First-principles data

[r2SCAN meta-GGA] Sr₂Ga₂Al (#12): C11 = 68.5 GPa, C12 = 19.7 GPa, C13 = 24.5 GPa, C22 = 80.9 GPa, C23 = 22.4 GPa, C33 = 71.9 GPa
[r2SCAN meta-GGA] Sc₄PdGa₁₂ (#229): C11 = 167 GPa, C12 = 57.5 GPa, C44 = 52.4 GPa